Within r2SCAN+U and HSE06, YBi<sub>3</sub>Cr<sub>4</sub>O<sub>12</sub> (Pm) is found to have a stiffness coefficient c<sub>44</sub> of 105 GPa, a stiffness coefficient c<sub>55</sub> of 103 GPa, a stiffness coefficient c<sub>66</sub> of 87.2 GPa, a stiffness coefficient c<sub>15</sub> of 3.7 GPa, a stiffness coefficient c<sub>25</sub> of -1.0 GPa and a stiffness coefficient c<sub>35</sub> of -0.5 GPa.